1. intermetallic Mg2PtPb in P63/mmc, at 2 GPa: WC volume 20.3 Å³/atom